Simulation summary

crystal & functional & remark & Ir-C distance in the transition state (breaking bond) [Å] & C-O distance in the transition state (forming bond) [Å] & magnitude of the transition state's imaginary frequency (rigid slab) [cm-1] & net Bader charge on the adsorbate in the transition state [e] & zero-point correction to the forward barrier [eV] \\
\hline
reaction Ir(EtCp)* + O* → Ir* + cyclo[C(CH2CH3)(O)CHCHCHCH]* on Ir(211) & rev-vdW-DF2 & the saddle is only one stage's, and another may be higher; DFT didn't follow the whole path & 2.44 & 1.47 & 116 & -0.73 & -0.05 \\